Calculated properties

Q: What does DFT (LDA) give for HgScAu [Cmcm] (remark: doubtful: it includes the strain energy of another functional's geometry)?
A: The ΔE relative to P-62m is -35.65 meV atom⁻¹.

Q: What does PBEsol+D3(BJ) give for BaSb [Fm-3m] (remark: doubtful: it includes the strain energy of another functional's geometry)?
A: The ΔE relative to P-62m is 314.2 meV atom⁻¹.

Task: estimate the WC result for TiCoGe [P63/mmc] (remark: doubtful: it includes the strain energy of another functional's geometry).
Answer: ΔE relative to P-62m 53.40 meV atom⁻¹

Task: estimate the MS0 result for YNiIn [Pnma] (remark: doubtful: it includes the strain energy of another functional's geometry).
Answer: ΔE relative to P-62m 18.61 meV atom⁻¹